DFT results

r2SCAN run on RuCoAg2Al6 (P3m1, No. 156), -1.2% biaxial strain in the (10-10) plane finished: density of states within about 0.2 eV of the Fermi level = 0.337 states/eV per atom, energy relative to the unstrained cell = 3.669 meV/atom, mean in-plane stress, positive in tension = -3.122 GPa